{"formula": "ScZrCoZn", "sg": "P4mm", "xc": "hybrid DFT (HSE06)", "bulk modulus K [GPa]": 97}
{"formula": "HgZn5S3Te3", "sg": "P3m1", "xc": "PET-OMAD-S (machine-learned potential)", "bulk modulus K [GPa]": 55}
{"formula": "Nb2Os", "sg": "P-3m1", "xc": "MACE-MPA-0 (machine-learned potential)", "bulk modulus K [GPa]": 274}
{"formula": "Mg5CdIr4Ag2", "sg": "I4/mmm", "xc": "DFT-PBEsol", "bulk modulus K [GPa]": 122}